Calculated properties

PBEsol on HSE06 geometries run on low quartz (SiO₂), iridium on the silicon site, charge +2, spin 1/2, about C2 symmetry, nucleus: Ir with 4 O at 1.77 to 1.80 Å, part of the defect and with the most spin (remark: transition-metal guests' couplings missed their lab check; much of the isotropic part may be the PAW potential's error; the PAW potential made test molecules' isotropic parts too large; the orbital term is left out, and may be large; the isotropic part lacks core polarization) finished: isotropic ¹⁹³Ir hyperfine coupling a = -64.3 MHz